DFT results

r²SCAN run on Zr₈Al₄C₁₁ (R3̄m), spin-orbit: if heavy finished: line resistivity at 8 nm linewidth and 300 K (square cross-section, r2SCAN with any spin-orbit coupling correction) = 52.1 uOhm cm
r2SCAN+rVV10 run on P₄S₆ (tetraphosphorus hexasulfide) (F4̄3m) finished: mass density = 2.03 g/cc, energy above the lowest-energy combination of other phases = 87 meV atom⁻¹, cohesive energy Ec = 3.39 eV atom⁻¹
PET-OMAD, anharmonic (SCPH), on a structure that the potential relaxed and DFT didn't run on WO₃ (tungstic oxide) (P4/ncc), temperature: 600 finished: lowest static phonon frequency in the supercell at 600 K (SCPH, machine-learned potential) = 27 cm-1, lowest static phonon frequency among unit-cell-doubling modes at 600 K from SCPH using a machine-learning interatomic potential = 27 cm-1, static frequency of the lowest-lying zone-centre optic mode at 600 K by SCPH with a machine-learning interatomic potential = 38 cm-1, anharmonicity score σ^A with quantum zero-point fluctuations at 600 K from SCPH using an MLIP = 0.39, SCPH atomic volume at 600 K using a machine learning interatomic potential = 13.86 Å^3/atom, vibrational free energy at 600 K from SCPH with a machine-learned potential = -43.0 meV atom⁻¹
r2SCAN+rVV10 run on MgAl₂Se₄ (I4̄) finished: bulk modulus B0 = 40 GPa
r2SCAN+rVV10 run on HgZn4Te5 (Cmc21) finished: calculated electronic band gap = 1.22 eV
HSE run on LiBe₂InTe₄ (I4̄2m) finished: magnetic moment = 0.00 μB/atom
Boltzmann equation in the hybrid HSE06 run on chalcopyrite beryllium silicon nitride, temperature: 300 finished: κl,avg (HSE06, T = 300 K) = 190.0 W/(m K), lowest principal lattice thermal conductivity (LTC) at room temperature from an HSE06 phonon BTE calculation = 175.97 W/(m K), anisotropy factor κ_lat(max)/κ_lat(min) at room temperature from the BTE with the HSE06 hybrid functional = 1.23, mean ratio of phonon linewidth to phonon frequency at room temperature from the Boltzmann equation with HSE06 force constants = 0.14 %, relative weight of the Wigner coherence term in κ_lat at room temperature (BTE with the HSE06 hybrid functional) = 0.38 %
r2SCAN's bands fitted to HSE06's (with spin-orbit coupling) run on Lu₃Au₃Bi₄ (I4̄3d), temperature: 300, bands: hse06, carriers: holes, doping: 19 finished: SOC-included HSE06 gap of the input bands = 0.41 eV